Simulation summary

crystal  symmetry  functional  remark  shear sound speed (polycrystalline) [km/s]  elastic-constant Debye temperature T$_{D}$ [K]
Al$_{6}$Co$_{2}$Ni  P$\bar{3}$1m  PET-OMat-S (machine-learned potential)  -  3.235  450.7
Ta$_{2}$Nb$_{4}$CN$_{2}$  C2  PET-OMat-S (machine-learned potential)  -  3.152  437.2
RbKBaSr5  Amm2  PET-OMat-S (machine-learned potential)  -  1.266  106.8
NbW  Pm-3m  DFT (PBE)  -  2.441  318.1
Sc$_{3}$Al$_{2}$InN$_{6}$  Cm  PET-MAD-S 1.6+D3(BJ) (machine-learned potential)  -  4.918  740.9
LuThAl$_{6}$  P$\bar{6}$m2  DFT (PBEsol)  -  2.821  346.0
Y4HfZr3O14  R-3m  SevenNet-l3i5 (machine-learned potential)  -  3.862  538.2
AlIn$_{2}$GaN$_{4}$  P$\bar{4}$2m  DFT (PBEsol)  -  3.532  498.9
MgCd$_{2}$TeS$_{2}$  Cc  PET-MAD-S 1.6 (machine-learned potential)  -  1.930  214.4
Na$_{3}$AgLi$_{4}$S$_{4}$  P$\bar{4}$3m  PBE+D3(BJ)  -  2.455  311.7
ordered RuTe$_{0.5}$Se$_{1.5}$  P2$_{1}$  PET-OMat-S (machine-learned potential)  -  3.135  387.2
ordered CdTe$_{0.5}$S$_{0.5}$  P$\bar{4}$m2  DFT (PBE)  -  1.675  178.6
Ti3ZrCrN5  Cm  PET-OMat-S (machine-learned potential)  -  4.867  745.1
OsRuP$_{4}$  P2$_{1}$/c  PET-OMat-S (machine-learned potential)  -  4.110  551.1
BaSr$_{3}$Hg$_{2}$Bi$_{4}$  Cm  MACE-MPA-0 (machine-learned potential)  -  1.139  113.6
HfNF  P-1  DFT (PBE)  -  2.280  316.7
MgCd2Zn3O6  P31m  MACE-MPA-0 (machine-learned potential)  -  2.338  327.3
FeMo$_{2}$Ni$_{2}$  C2/m  EAM (force field)  not the ground state  2.681  376.7
ZnCd$_{3}$Te$_{2}$Se$_{2}$  Fmm2  Stillinger-Weber (force field)  -  2.094  225.5
Ba$_{2}$InBi  Amm2  DFT (PBE)  -  1.507  143.5
Sn3Pb5S2Se2Te4  P1  MACE-MPA-0 (machine-learned potential)  -  1.473  155.1
Sn3SiGe4  P-43m  DFT-LDA  -  2.739  307.1
Cd$_{4}$S$_{2}$SeTe  Cm  DFT (PBEsol)  -  1.675  185.4
Ba2SnGe5  Amm2  PET-OMAD-S (machine-learned potential)  -  1.818  203.9
ZrSc$_{5}$VTe$_{2}$  Amm2  PET-MAD-S 1.6 (machine-learned potential)  -  2.649  310.6
Pt$_{6}$CoIrSi$_{8}$  Cm  PET-OMat-S (machine-learned potential)  -  2.609  354.3
ordered Si$_{0.625}$Ge$_{0.375}$  P$\bar{4}$3m  PET-OMAD-S (machine-learned potential)  -  3.645  437.5
In$_{8}$PN$_{3}$As$_{4}$  R3m  PET-OMAD-S (machine-learned potential)  -  2.033  240.1
Al3P2As  Cm  GFN1-xTB (tight binding)  -  3.506  418.9
CdMg2Zn2Te5  Pm  PET-OMat-S (machine-learned potential)  -  1.820  189.3
MgCd$_{5}$Te$_{5}$Se  Cm  PET-OMat-S (machine-learned potential)  -  1.599  163.6
Sn4Se5S3  Cm  DFT (PBE)  -  2.052  226.4